{"formula": "C18H10Cl8CuF4N2S2", "sg": "P-1", "case": "(001) surface, ending in H over H (out of CH), C (out of CuC2), C (out of CH), N, C, C (out of CCl) and H, from the bulk band edges", "xc": "r2SCAN+rVV10", "VBM depth below vacuum [eV]": 5.68}
{"formula": "quartz-type GeO₂", "case": "Y–N defect pair (YGe–NO)", "xc": "r2SCAN", "remark": "N_O–Y_Ge can rearrange into a lower defect", "trap level Et − Ev (0/-) [eV]": 2.52, "trap level Et − Ev (-/2-) [eV]": 2.76}